Relaxed structures from a DFT study of a single Ru adatom at a B step (with a triangular microfacet), with W in every third site of its edge, of Ru(0001)

They can include metastable forms and reference structures, such as a clean host or a free molecule. Learned potentials proposed many of the starting structures, and made any amorphous part.

A clean slab (Ru107W, net moment 2.6 μB), relaxed in r2SCAN+rVV10 with the first 54 atoms held:
108
Lattice="8.0898 0 0 0 19.1606 0 0 0 24.7" pbc="T T F"
Ru 1.348 0.453 2
Ru 4.045 0.453 2
Ru 6.742 0.453 2
Ru 1.348 11.552 2.346
Ru 4.045 11.552 2.346
Ru 6.742 11.552 2.346
Ru 0 2.73 2.518
Ru 2.697 2.73 2.518
Ru 5.393 2.73 2.518
Ru 0 13.829 2.864
Ru 2.697 13.829 2.864
Ru 5.393 13.829 2.864
Ru 1.348 5.007 3.037
Ru 4.045 5.007 3.037
Ru 6.742 5.007 3.037
Ru 1.348 16.106 3.382
Ru 4.045 16.106 3.382
Ru 6.742 16.106 3.382
Ru 0 7.284 3.555
Ru 2.697 7.284 3.555
Ru 5.393 7.284 3.555
Ru 0 18.383 3.901
Ru 2.697 18.383 3.901
Ru 5.393 18.383 3.901
Ru 1.348 9.561 4.074
Ru 4.045 9.561 4.074
Ru 6.742 9.561 4.074
Ru 1.348 1.499 4.419
Ru 4.045 1.499 4.419
Ru 6.742 1.499 4.419
Ru 0 11.838 4.592
Ru 2.697 11.838 4.592
Ru 5.393 11.838 4.592
Ru 0 3.776 4.937
Ru 2.697 3.776 4.937
Ru 5.393 3.776 4.937
Ru 1.348 14.116 5.11
Ru 4.045 14.116 5.11
Ru 6.742 14.116 5.11
Ru 1.348 6.053 5.456
Ru 4.045 6.053 5.456
Ru 6.742 6.053 5.456
Ru 0 16.393 5.629
Ru 2.697 16.393 5.629
Ru 5.393 16.393 5.629
Ru 0 8.33 5.974
Ru 2.697 8.33 5.974
Ru 5.393 8.33 5.974
Ru 1.348 18.67 6.147
Ru 4.045 18.67 6.147
Ru 6.742 18.67 6.147
Ru 1.348 10.608 6.493
Ru 4.045 10.608 6.493
Ru 6.742 10.608 6.493
Ru 0 1.807 6.668
Ru 2.697 1.805 6.666
Ru 5.394 1.807 6.668
Ru 0.001 12.89 7.001
Ru 2.697 12.895 7.009
Ru 5.392 12.89 7.001
Ru 1.349 4.068 7.19
Ru 4.045 4.068 7.19
Ru 6.742 4.072 7.191
Ru 1.355 15.182 7.528
Ru 4.038 15.182 7.528
Ru 6.742 15.176 7.532
Ru 0 6.342 7.693
Ru 2.697 6.345 7.696
Ru 5.393 6.342 7.693
Ru 2.697 17.446 8.038
Ru 5.395 17.447 8.037
Ru 8.088 17.447 8.037
Ru 1.348 8.62 8.224
Ru 4.045 8.62 8.224
Ru 6.742 8.619 8.227
Ru 1.348 0.56 8.561
Ru 4.045 0.56 8.561
Ru 6.742 0.56 8.561
Ru 2.697 10.891 8.75
Ru 0.001 10.887 8.755
Ru 5.392 10.887 8.755
Ru 0.001 2.87 9.089
Ru 2.697 2.867 9.087
Ru 5.392 2.87 9.089
Ru 1.34 13.214 9.301
Ru 4.053 13.214 9.301
Ru 6.742 13.214 9.296
Ru 1.346 5.125 9.531
Ru 4.047 5.125 9.531
Ru 6.742 5.133 9.533
Ru 2.697 15.457 9.708
Ru 5.398 15.454 9.705
Ru 8.085 15.454 9.705
Ru 0.002 7.388 10.047
Ru 2.697 7.396 10.044
Ru 5.391 7.388 10.047
Ru 1.349 17.773 10.209
Ru 4.044 17.773 10.209
Ru 6.742 17.776 10.211
Ru 1.339 9.66 10.571
Ru 4.054 9.66 10.571
Ru 6.742 9.677 10.577
Ru 0 0.773 10.683
Ru 2.697 0.771 10.685
Ru 5.393 0.773 10.683
W 2.697 11.887 10.994
Ru 5.404 11.854 11.056
Ru 8.079 11.854 11.056
